Simulation summary

Within HSE06, interstitial H near the interface of Al2O3 on As-terminated In0.5Ga0.5As(001) (9.2 Å into the In0.5Ga0.5As from interface 1, the upper As-terminated (001) face of In0.5Ga0.5As against Al2O3, bonded to 1 As + 1 In at charge +1, bonded to 1 Ga at charge -1) (remark: one site in one model; one charge is only metastable; this method missed its lab check) is found to have a trap energy E_T − E_V for the +1/0 transition, with respect to the In0.5Ga0.5As valence band of 1.13 eV, a (+1/0) charge transition level below the CBM of In0.5Ga0.5As of -0.61 eV, a (+1/0) charge transition level above the VBM of amorphous Al2O3 of 5.19 eV and an E_CBM(a-Al2O3) − ε(+1/0) of 0.25 eV.